{"formula": "I adatom on Al/Sc-terminated Al3Sc(111)", "xc": "r2SCAN+rVV10//rev-vdW-DF2", "remark": "the same calculation in rev-vdW-DF2 missed its lab check", "E_ads (negative if bound) [eV]": -3.10, "formation energy referenced to gas-phase HI and H2 [eV]": -2.01}